{"compound": "Pt3In2", "space_group": "P63/mmc", "system": "-2% uniaxial strain along [1-100]", "method": "r²SCAN", "remark": "doubtful", "electronic density of states near the Fermi level (within about 0.4 eV) [states/eV per atom]": 0.210}
{"compound": "LaAu6Si2", "space_group": "P4/mmm", "system": "+0.8% biaxial strain in the (001) plane", "method": "GGA-PBEsol", "electronic density of states near the Fermi level (within about 0.2 eV) [states/eV per atom]": 0.370, "ΔE vs. the undeformed cell [meV per atom]": 0.550, "mean in-plane stress (negative in compression) [GPa]": 0.349}
{"compound": "Cd5SSeTe3", "space_group": "Cm", "system": "+3% biaxial strain in the (001) plane", "method": "HSE06", "average volume per atom [Å³ per atom]": 32.4}
{"compound": "FeSn2", "space_group": "I4/mcm", "system": "+3% shear strain between [100] and [001]", "method": "GGA-PBEsol", "magnetic moment [Bohr magnetons per atom]": 0.46}
{"compound": "FeGa4Al", "space_group": "I4/mcm", "method": "PBEsol+DMFT", "maximum PM-phase persistent d-shell moment [Bohr magnetons]": 0.490, "instantaneous d-shell moment (maximum over sites) [Bohr magnetons]": 1.724, "mass enhancement factor": 1.418}
{"compound": "CuAlTe2", "space_group": "Ama2", "method": "PBE0", "remark": "doubtful: it includes the strain energy of another functional's geometry", "energy relative to the ordered I-42d structure [meV per atom]": 43.22}
{"compound": "KHgNO3Cl2", "space_group": "P63/mmc", "method": "SG4", "remark": "doubtful: it relaxed to a cell whose proportions differ from the given one's by over 8%", "average volume per atom [Å³ per atom]": 21.2}
{"compound": "C4H12F4O2S2Ge2", "space_group": "P-1", "system": "at 4.5 GPa", "method": "HSE06", "theoretical Eg (direct) [eV]": 5.390}
{"compound": "BaGe2", "space_group": "I4/mmm", "method": "HSE06", "electronic density of states near the Fermi level (within about 0.2 eV) [states/eV per atom]": 0.270, "mean magnitude of the group velocity on the Fermi surface [10⁵ m/s]": 11.32}
{"compound": "CeYLi4In2", "space_group": "P4/mmm", "method": "GGA-PBEsol", "ΔEf [eV atom⁻¹]": -0.24}
{"compound": "VRh", "space_group": "P4/mmm", "method": "GGA-PBEsol", "incompressibility [GPa]": 259}
{"compound": "RhRu5", "space_group": "Cmmm", "method": "PET-OMat-S (machine-learned potential)", "incompressibility [GPa]": 286}